DFT results

amorphous Ga₁₅Ge₂₅Si₂₀S₄₀ (at.%)
functional: HSE06
remark: a learned potential made the glass
computed gap without tail states: 2.15 eV

amorphous Ga₁₁Ge₁₈As₂₇Te₃₆.₁Se₇.₉ (at.%)
functional: HSE06
remark: a learned potential made the glass
computed gap without tail states: 1.48 eV

amorphous S₅₀As₄₀Ga₁₀
functional: HSE06
remark: a learned potential made the glass
computed gap without tail states: 2.27 eV

amorphous Te₅₀As₄₀Ga₁₀
functional: HSE06
remark: a learned potential made the glass
computed gap without tail states: 1.41 eV

amorphous Si₂₀Sb₂₄S₅₆ (at.%)
functional: r2SCAN+D3
remark: a learned potential made the glass
computed gap without tail states: 2.13 eV

amorphous Si₁₁.₅As₂₄Se₆₄.₅ (at.%)
functional: r2SCAN+D3
remark: a learned potential made the glass
computed gap without tail states: 1.96 eV

amorphous Si18S67.2Se14.8
functional: HSE06
remark: a learned potential made the glass
computed gap without tail states: 3.22 eV

amorphous Ge₂₄As₁₈S₅₈ (at.%)
functional: r2SCAN+D3
remark: a learned potential made the glass
computed gap without tail states: 2.06 eV

amorphous Ga₁₅As₄₄S₄₁ (at.%)
functional: HSE06
remark: a learned potential made the glass
computed gap without tail states: 2.07 eV

amorphous Ge25As24S51
functional: HSE06
remark: a learned potential made the glass
computed gap without tail states: 2.41 eV

amorphous S₈₀As₂₀
functional: HSE06
remark: a learned potential made the glass
computed gap without tail states: 2.85 eV

amorphous Ge₁₁.₅As₂₄Se₃₈.₁S₂₆.₄ (at.%)
functional: r2SCAN+D3
remark: a learned potential made the glass
computed gap without tail states: 1.95 eV